When cubic spinel zinc indate is calculated with SevenNet-0 (machine-learned potential), the bulk modulus B is 135 GPa.

When Pd2RuNiGe2 (P-6m2) is calculated with MACE-MPA-0 (machine-learned potential), the bulk modulus B is 167 GPa.